formula	symmetry	theory	formation energy from the elements [eV/atom]
TiCr5	C2/m	r2SCAN meta-GGA	0.2
Mg4SrBa	Imm2, orthorhombic	r2SCAN+D3(BJ)+SOC	0.0